tetragonal Cd₂SnSiAs₄ (space group I4̄)
functional: DFT-PBEsol
remark: doubtful: two programs disagree under PBEsol
alloy formation enthalpy from the I4̄2d parent compounds CdSiAs₂ and CdSnAs₂: 2.692 meV/atom